Crystal, Space group, Theory, Result
Mn5C2, C2/c, DFT (r2SCAN), average on-site force constant of Mn 181 N/m; average on-site force constant of C 160 N/m
KCu2(SO4)2(OH)2, C2/m, DFT (r2SCAN), average on-site force constant of K 47 N/m; average on-site force constant of Cu 302 N/m; average on-site force constant of H 273 N/m; average on-site force constant of S 1149 N/m; average on-site force constant of O 368 N/m
tin(II) sulfate, Pnma, r2SCAN+rVV10, average on-site force constant of Sn 114 N/m; average on-site force constant of S 1177 N/m; average on-site force constant of O 343 N/m
LaCrOS2, Pnma, DFT (r2SCAN), average on-site force constant of La 160 N/m; average on-site force constant of Cr 208 N/m; average on-site force constant of O 169 N/m; average on-site force constant of S 120 N/m
Ba3TiNb2O9, P-3m1, r2SCAN+U, average on-site force constant of Ba 111 N/m; average on-site force constant of Ti 245 N/m; average on-site force constant of Nb 361 N/m; average on-site force constant of O 150 N/m
AgPd2(PO4)2, Fddd, DFT (r2SCAN), average on-site force constant of Ag 104 N/m; average on-site force constant of Pd 340 N/m; average on-site force constant of P 857 N/m; average on-site force constant of O 325 N/m
CdSn2F6·6H2O, P-1, r2SCAN+rVV10, average on-site force constant of Cd 160 N/m; average on-site force constant of Sn 195 N/m; average on-site force constant of O 550 N/m; average on-site force constant of H 258 N/m; average on-site force constant of F 87 N/m
tantalum triselenide, P21/m, r2SCAN+rVV10, average on-site force constant of Ta 251 N/m; average on-site force constant of Se 139 N/m
stannic sulfite, P21/c, DFT (r2SCAN), average on-site force constant of Sn 414 N/m; average on-site force constant of S 662 N/m; average on-site force constant of O 291 N/m
NaSr4B3N6, Im-3m, DFT (r2SCAN), average on-site force constant of Na 82 N/m; average on-site force constant of Sr 93 N/m; average on-site force constant of B 577 N/m; average on-site force constant of N 339 N/m
CrThS3, Pnma, DFT (r2SCAN), average on-site force constant of Cr 122 N/m; average on-site force constant of Th 145 N/m; average on-site force constant of S 117 N/m
YAcO2Se, P4mm, DFT (r2SCAN), average on-site force constant of Y 230 N/m; average on-site force constant of Ac 176 N/m; average on-site force constant of O 146 N/m; average on-site force constant of Se 81 N/m
zinc-blende CdTe, F-43m, r2SCAN+rVV10, average on-site force constant of Cd 76 N/m; average on-site force constant of Te 105 N/m
Ag2FeSnSe4, Pmn21, r2SCAN+rVV10, average on-site force constant of Ag 51 N/m; average on-site force constant of Fe 121 N/m; average on-site force constant of Sn 169 N/m; average on-site force constant of Se 115 N/m
Bi3InS6, R3m, r2SCAN+rVV10, average on-site force constant of Bi 105 N/m; average on-site force constant of In 103 N/m; average on-site force constant of S 85 N/m
Ba2Lu2O5, Ima2, DFT (r2SCAN), average on-site force constant of Ba 105 N/m; average on-site force constant of Lu 292 N/m; average on-site force constant of O 139 N/m
BaSnTe2, P21/c, r2SCAN+rVV10, average on-site force constant of Ba 58 N/m; average on-site force constant of Sn 72 N/m; average on-site force constant of Te 70 N/m
KLaGeS4, P21, r2SCAN+rVV10, average on-site force constant of K 24 N/m; average on-site force constant of La 119 N/m; average on-site force constant of Ge 281 N/m; average on-site force constant of S 121 N/m
BaSbSe2F, P-1, r2SCAN+rVV10, average on-site force constant of Ba 94 N/m; average on-site force constant of Sb 137 N/m; average on-site force constant of Se 91 N/m; average on-site force constant of F 56 N/m
caesium hexafluorobismuthate, R-3, DFT (r2SCAN), average on-site force constant of Cs 29 N/m; average on-site force constant of Bi 669 N/m; average on-site force constant of F 121 N/m
PbFCl-type NdSF, -, DFT (r2SCAN), average on-site force constant of Nd 157 N/m; average on-site force constant of S 117 N/m; average on-site force constant of F 82 N/m
Gd2ReO5, P4/n, DFT (r2SCAN), average on-site force constant of Gd 198 N/m; average on-site force constant of Re 663 N/m; average on-site force constant of O 192 N/m
Cs4TeSe, P4/mmm, r2SCAN+rVV10, average on-site force constant of Cs 24 N/m; average on-site force constant of Te 39 N/m; average on-site force constant of Se 34 N/m
KCN7, P21/c, DFT (r2SCAN), average on-site force constant of K 31 N/m; average on-site force constant of C 824 N/m; average on-site force constant of N 648 N/m
Ba2(CN2)Cl2, C2/m, r2SCAN+rVV10, average on-site force constant of Ba 89 N/m; average on-site force constant of C 843 N/m; average on-site force constant of N 463 N/m; average on-site force constant of Cl 44 N/m
strontium orthoborate, R-3c, DFT (r2SCAN), average on-site force constant of Sr 136 N/m; average on-site force constant of B 591 N/m; average on-site force constant of O 282 N/m
K3GeSe3, C2/m, r2SCAN+rVV10, average on-site force constant of K 29 N/m; average on-site force constant of Ge 216 N/m; average on-site force constant of Se 87 N/m
calcium heptafluorotantalate, P21/m, DFT (r2SCAN), average on-site force constant of Ca 85 N/m; average on-site force constant of Ta 736 N/m; average on-site force constant of F 155 N/m
M'-type erbium orthotantalate, -, DFT (r2SCAN), average on-site force constant of Er 225 N/m; average on-site force constant of Ta 595 N/m; average on-site force constant of O 239 N/m
Ba2Ru3O10, C2/m, DFT (r2SCAN), average on-site force constant of Ba 85 N/m; average on-site force constant of Ru 535 N/m; average on-site force constant of O 198 N/m
Sr6TaO8, Fm-3m, DFT (r2SCAN), average on-site force constant of Sr 104 N/m; average on-site force constant of Ta 412 N/m; average on-site force constant of O 122 N/m
AgMgPt2O6, Cmmm, DFT (r2SCAN), average on-site force constant of Ag 273 N/m; average on-site force constant of Mg 78 N/m; average on-site force constant of Pt 638 N/m; average on-site force constant of O 253 N/m